Computed values

r2SCAN gives HfGe2 [Cmcm] a crystallographic density Dx of 10.07 g/cm3, a formation energy ΔEcp relative to the most competing phases of -20 meV per atom, a cohesive energy (E_coh) of 5.19 eV per atom and a DOS at the Fermi level of 0.26 per eV per atom.
r2SCAN gives Ca2LaRuO6 [Pc, no. 7] a crystallographic density Dx of 5.22 g/cm3, a formation energy ΔEcp relative to the most competing phases of -18 meV per atom and a cohesive energy (E_coh) of 5.86 eV per atom.
r²SCAN+rVV10 gives Sr2Nb5O9 [P4/mmm, no. 123] a crystallographic density Dx of 6.32 g/cm3, a formation energy ΔEcp relative to the most competing phases of 13 meV per atom, a cohesive energy (E_coh) of 6.81 eV per atom and a DOS at the Fermi level of 0.14 per eV per atom.
r²SCAN+U gives Mn4Ta2O9 [P-3c1, no. 165] a crystallographic density Dx of 6.84 g/cm3 and a formation energy ΔEcp relative to the most competing phases of -21 meV per atom. As measured, Mn4Ta2O9 (P-3c1) has a density of 6.81 g/cm³ (hexagonal, Mn4Nb2O9 type, X-ray density).
r2SCAN gives anti-rutile dititanium nitride a crystallographic density Dx of 4.92 g/cm3, a formation energy ΔEcp relative to the most competing phases of -53 meV per atom and a DOS at the Fermi level of 0.46 per eV per atom. As measured, it has a density of 4.913 g/cm³ (X-ray density).
r2SCAN predicts that Hf2Pd3Cu [P4mm, no. 99] has a crystallographic density Dx of 12.50 g/cm3, a formation energy ΔEcp relative to the most competing phases of -17 meV per atom, a cohesive energy (E_coh) of 5.52 eV per atom and a DOS at the Fermi level of 0.30 per eV per atom.
r2SCAN gives Mg3HgTe4 [P-43m] a crystallographic density Dx of 4.77 g/cm3, a formation energy ΔEcp relative to the most competing phases of 9 meV per atom and a cohesive energy (E_coh) of 2.67 eV per atom.
r2SCAN predicts that HoCoSn [Pnma, no. 62] has a crystallographic density Dx of 9.20 g/cm3, a formation energy ΔEcp relative to the most competing phases of 39 meV per atom and a DOS at the Fermi level of 0.52 per eV per atom.
r2SCAN predicts that ScCu2P2 [P-3m1] has a crystallographic density Dx of 5.05 g/cm3, a formation energy ΔEcp relative to the most competing phases of -21 meV per atom, a cohesive energy (E_coh) of 4.49 eV per atom and a DOS at the Fermi level of 0.41 per eV per atom.
r2SCAN gives Ba5Sb4 [Cmce, no. 64] a crystallographic density Dx of 5.20 g/cm3, a formation energy ΔEcp relative to the most competing phases of -38 meV per atom and a cohesive energy (E_coh) of 3.57 eV per atom. Measurements on Ba5Sb4 (Gd5Si4 type, Pnma) find a density of 5.37 g/cm³ (X-ray density, X-ray diffraction).
r2SCAN predicts that NaAuIn2 [Cmcm, no. 63] has a crystallographic density Dx of 8.08 g/cm3, a formation energy ΔEcp relative to the most competing phases of -45 meV per atom, a cohesive energy (E_coh) of 2.70 eV per atom and a DOS at the Fermi level of 0.32 per eV per atom.
r2SCAN predicts that Pb3Ti2O7 [I4/mmm] has a crystallographic density Dx of 8.63 g/cm3, a formation energy ΔEcp relative to the most competing phases of 67 meV per atom and a cohesive energy (E_coh) of 5.40 eV per atom.
r2SCAN predicts that Ca2Ru5Ga9 [I4/mmm, no. 139] has a crystallographic density Dx of 7.99 g/cm3, a formation energy ΔEcp relative to the most competing phases of -21 meV per atom, a cohesive energy (E_coh) of 4.30 eV per atom and a DOS at the Fermi level of 0.25 per eV per atom.
r2SCAN gives Ba2GaSn3 [P3m1, no. 156] a crystallographic density Dx of 5.70 g/cm3, a formation energy ΔEcp relative to the most competing phases of 14 meV per atom, a cohesive energy (E_coh) of 3.45 eV per atom and a DOS at the Fermi level of 0.32 per eV per atom.
PBEsol gives Y4Sb3Te [Pmmm] a crystallographic density Dx of 6.18 g/cm3, a formation energy ΔEcp relative to the most competing phases of 1 meV per atom and a DOS at the Fermi level of 0.25 per eV per atom.
r2SCAN predicts that V4CN [C2/m, no. 12] has a crystallographic density Dx of 6.01 g/cm3, a formation energy ΔEcp relative to the most competing phases of 28 meV per atom, a cohesive energy (E_coh) of 5.99 eV per atom and a DOS at the Fermi level of 0.57 per eV per atom.
optB86b-vdW gives Sb2AsS2 [C2/m, no. 12] a crystallographic density Dx of 5.24 g/cm3, a formation energy ΔEcp relative to the most competing phases of 0 meV per atom and a DOS at the Fermi level of 0.01 per eV per atom. In experiments on it, the density is 5.21 g/cm³ (paakkonenite).
r2SCAN predicts that Co3Ni [Pm-3m, no. 221] has a crystallographic density Dx of 9.14 g/cm3, a formation energy ΔEcp relative to the most competing phases of 14 meV per atom, a cohesive energy (E_coh) of 4.72 eV per atom and a DOS at the Fermi level of 0.73 per eV per atom.
r2SCAN gives Ca2Ga2GeO7 [P21, no. 4] a crystallographic density Dx of 4.16 g/cm3, a formation energy ΔEcp relative to the most competing phases of 23 meV per atom and a cohesive energy (E_coh) of 5.29 eV per atom.
r2SCAN gives strontium gallate [P21/m, no. 11] a crystallographic density Dx of 5.68 g/cm3, a formation energy ΔEcp relative to the most competing phases of 51 meV per atom and a cohesive energy (E_coh) of 5.06 eV per atom.
r²SCAN+rVV10 predicts that Ti2GaN [P63/mmc, no. 194] has a crystallographic density Dx of 5.82 g/cm3, a formation energy ΔEcp relative to the most competing phases of -39 meV per atom, a cohesive energy (E_coh) of 5.79 eV per atom and a DOS at the Fermi level of 0.40 per eV per atom. When it is measured, the density is 5.75 g/cm³ (theoretical density from lattice parameters).
r2SCAN gives TiW3P4 [Pm, no. 6] a crystallographic density Dx of 10.16 g/cm3, a formation energy ΔEcp relative to the most competing phases of 34 meV per atom, a cohesive energy (E_coh) of 5.88 eV per atom and a DOS at the Fermi level of 0.51 per eV per atom.
r²SCAN+rVV10 gives chalcopyrite copper indium sulfide [I-42d, no. 122] a crystallographic density Dx of 4.81 g/cm3, a formation energy ΔEcp relative to the most competing phases of -34 meV per atom and a cohesive energy (E_coh) of 3.85 eV per atom. Measurements on CuInS2 (I-42d) find a density of 4.75 g/cm³ (chalcopyrite).
r²SCAN+rVV10 predicts that Co(SO4)F [P-1, no. 2] has a crystallographic density Dx of 3.57 g/cm3, a formation energy ΔEcp relative to the most competing phases of -18 meV per atom and a cohesive energy (E_coh) of 4.43 eV per atom.